2H-AlN, (Sc_{Al}–Ca_{Al}) defect complex, charge 0, spin 1/2, about C1 symmetry, nucleus: Al with 4 N at 1.86 to 1.90 Å, 1.9 Å from the atom with the most spin
functional: HSE
remark: the isotropic part lacks core polarization
aluminum-27 A-tensor principal value closest to zero: -25.8 MHz
intermediate-magnitude principal value of the ²⁷Al hyperfine tensor: -27.9 MHz
largest-magnitude principal value of the ²⁷Al hyperfine tensor: -28.7 MHz